Simulation summary

Ca2Fe2Ga2C (C2/m, #12) by PET-OMat-S (machine-learned potential) → shear modulus (Hill average) 23.93 GPa, Young's modulus (Hill average) 63.32 GPa, Poisson's ratio (Hill average) 0.323, longitudinal speed of sound in a polycrystal 4.431 km/s, transverse speed of sound in a polycrystal 2.266 km/s, elastic Debye temperature 291.2 K
C3H9Br2IS (C2/c, #15) by HSE06 → computed band gap 3.56 eV
K2PuCl6 (P-3m1, #164) by PBEsol → lowest optical phonon at the zone centre (negative if imaginary) -49.89 cm⁻¹
Mo4TaN4 (I4/m, #87) by PBEsol+DMFT → largest lasting moment of a d shell in the paramagnet 0.039 μB, largest instantaneous moment of a d shell 1.678 μB, mass enhancement of the quasiparticles 1.130
Ruddlesden–Popper Ba3Zr2O7 by r2SCAN (remark: doubtful) → hole mass (harmonic mean over directions) 1.485 m_e
BaSrCa2Bi2O (I4mm) by DD-RSH-CAM → computed band gap 1.06 eV
Co4Ga3Al (R-3m, #166), 6 GPa by PBEsol → density of states within about 0.2 eV of the Fermi level 0.615 states/eV per atom
MoP2 (Cmc21), -0.75% uniaxial strain along [100] by PET-OMAD-S (machine-learned potential) → energy relative to the unstrained cell 0.502 meV/atom, uniaxial stress, positive in tension -1.480 GPa
NpH3 (neptunium trihydride) (P-3m1, #164) by GAM → largest spin moment on one atom 3.696 μB
Sr2Ni3ZnGe4 (P-4m2), on the lattice of Sr2Pt3ZnGe4 by HSE12 → density of states within about 0.2 eV of the Fermi level 0.308 states/eV per atom
MnAl (manganese aluminum) (P4/mmm, #123), uniaxial ε_[001] = -2.25%, ε⊥ = 0 by LDA → magnetic moment 0.99 μB/atom
C8H26Al2N4 (P-1, #2), 3 GPa by HSE06+D3 → longest distance from H to its first shell of neighbours 1.579 Å, change in volume -15.41 %